At the r2SCAN meta-GGA level, LiSi2B [P42/nmc] (at 600 K) shows a third-order force as a percentage of the second-order force for classical thermal displacements of 22, a four-phonon scattering as a percentage of all scattering of heat-carrying phonons of 10 and a percentage of lattice thermal conductivity from wave-like tunnelling of 12.

According to r2SCAN with spin–orbit coupling, mobile electrons in Ca4SiN4 [#14] has a maximum power factor per unit relaxation time (PF/τ) at 300 K of 2.9 ×10¹⁰ W/(m K² s), a maximum power factor per unit relaxation time (PF/τ) at 600 K of 7.4 ×10¹⁰ W/(m K² s) and a maximum power factor per unit relaxation time (PF/τ) at 900 K of 11 ×10¹⁰ W/(m K² s).

At the r2SCAN+U level, monoclinic manganese metagermanate (absolute temperature 300 K) shows a κ_lat of 5.5 W m-1 K-1, a lattice thermal conductivity κ_pure of isotopically pure material of 5.5 W m-1 K-1, a lattice thermal conductivity of a polycrystal with 100 nm grains of 3.8 W m-1 K-1, a lattice thermal diffusivity α_L of 2.1 mm²/s, a heat capacity at constant volume (C_v) of 2.63 MJ/(m³ K) and a mode-heat-capacity-weighted average anharmonic linewidth as a percentage of frequency of 2.0.

According to r2SCAN meta-GGA, 2H delafossite silver indium oxide has a ΔE_f of -1.24 eV atom⁻¹.

According to r2SCAN+rVV10, zirconium disulphide [#186] has a P_sp of 0.0 μC cm⁻², a ferroelectric switching barrier (upper bound) of 4.2 meV atom⁻¹, an upper bound on the polar well depth of 4.2 meV atom⁻¹ and an energy difference ΔE (non-polar reference minus polar structure) of 4.2 meV atom⁻¹.

At the r2SCAN meta-GGA level, KOH·H2O [#14] shows a u_rms(H) along a at 298 K of 0.185 angstrom, a √⟨u_b²⟩ of H at 298 K of 0.176 angstrom and a H c-axis RMS displacement at 298 K of 0.181 angstrom.

According to r2SCAN+rVV10, lithium fluorosulfate [#12] has a vib. free energy (50 K) of 92 meV atom⁻¹, a vib. free energy (100 K) of 89 meV atom⁻¹, a vib. free energy (200 K) of 78 meV atom⁻¹, a vib. free energy (298 K) of 61 meV atom⁻¹, a vib. free energy (600 K) of -22 meV atom⁻¹ and a vib. free energy (1000 K) of -184 meV atom⁻¹.

At the r2SCAN meta-GGA level, V5B6 [Cmmm] shows a resistivity ρ_a at T = 300 K of 12 μΩ cm, a 300 K resistivity in the b direction of 11 μΩ cm and a ρ_c(300 K) of 16 μΩ cm.

According to r2SCAN meta-GGA, Sr4AlRuO8 [#65] (absolute temperature 300 K) has an intragranular κ_lat along the a axis (grain size 100 nm) of 5.1 W m-1 K-1, an intragrain lattice thermal conductivity along b for a grain size of 100 nm of 4.0 W m-1 K-1 and a lattice thermal conductivity κ_L of an individual 100 nm crystallite along the c axis of 5.0 W m-1 K-1.

According to r2SCAN with spin–orbit coupling, mobile electrons in lithium yttrium borohydride [#111] has a thermopower at 600 K for a doping level of 1e+18 cm⁻³ of -742 μV/K, a thermopower at 600 K for a doping level of 1e+19 cm⁻³ of -544 μV/K, a thermopower at 600 K for a doping level of 1e+20 cm⁻³ of -346 μV/K and a thermopower at 600 K for a doping level of 1e+21 cm⁻³ of -151 μV/K.

According to PBEsol with spin–orbit coupling, Hf2Ag [#139] has a Drude plasma energy of 3.6 eV, a v_F,rms of 0.48 ×10⁶ m/s, a density of states at the Fermi level for both spins of 0.42 per eV per atom, a λ_e-ph of 0.22, a λ_tr of 0.23 and an energy below which phonons contribute 50% of the transport coupling constant λ_tr of 11 meV.

At the r2SCAN meta-GGA level, Rh2ZnIn [#123] shows a phonon cutoff energy of 30 meV.

At the HSE06 hybrid DFT level, In2Zr3OF12 [#166] shows an electronic dielectric constant of 3.00, a real part of the refractive index of 1.73, an optical birefringence of 0.002, a reflectance R (hν < E_g) of 0.072 and an α_el of 24.6 Å³ per formula unit.

According to r2SCAN meta-GGA, K2Ti4O9 [C2/m] (at 300 K) has a frequency below which phonons contribute 50% of κ_L of 83 cm^-1 and a frequency below which phonons contribute 90% of κ_L of 392 cm^-1.

According to r2SCAN meta-GGA, Sr6CaSn(BO3)6 [#148] has an average vibrational frequency of the strontium atoms of 134 cm^-1, an average vibrational frequency of the calcium atoms of 226 cm^-1, an average vibrational frequency of the tin atoms of 218 cm^-1, an average vibrational frequency of the boron atoms of 895 cm^-1 and an average vibrational frequency of the oxygen atoms of 469 cm^-1.

According to r2SCAN with spin–orbit coupling, Ba3SrCa2Te6 [#12] has an intrinsic Seebeck coefficient along the direction of highest electrical conductivity at 900 K of -289 μV/K, a Seebeck coeff. (intrinsic, 2nd most conductive direction, 900 K) of -287 μV/K and an intrinsic thermopower along the third most conductive direction at 900 K of -276 μV/K.